{"compound": "gas-phase reaction ZrBr4 + NH3 → ZrBr3(NH2) + HBr", "method": "r2SCAN-D4//PBE0-D3(BJ)", "remark": "not checked against measurements", "ΔH_298K for the reaction [kJ mol⁻¹]": 81.0}
{"compound": "gas-phase abstraction Hf(N(CH3)2)4 + H → Hf(CH3NCH2)(N(CH3)2)3 + H2", "method": "PBE0-D3(BJ)//ωB97X-D3(BJ)", "remark": "the same calculation in ωB97M-V missed its lab check on transition metals' reaction enthalpies", "298 K reaction enthalpy [kJ mol⁻¹]": -56.0}
{"compound": "the gas-phase reaction PbH4 → PbH2 + H2", "method": "ωB97M-V//PBE0-D3(BJ)", "remark": "not checked against measurements", "ΔH_298K for the reaction [kJ mol⁻¹]": -13.3, "ΔG_rxn at 298 K and 1 bar [kJ mol⁻¹]": -52, "ΔG_rxn at 500 K and 1 bar [kJ mol⁻¹]": -79, "ΔG_rxn at 700 K and 1 bar [kJ mol⁻¹]": -106}
{"compound": "gas-phase reaction WF6 + SiH(NH2)3 → WHF5 + SiF(NH2)3", "system": "second reactant: a molecular model of a hydride on nitride; surface modeled: silicon nitride", "method": "CCSD(T)//ωB97X-D3(BJ)", "remark": "not checked against measurements", "298 K reaction enthalpy [kJ mol⁻¹]": -1.5}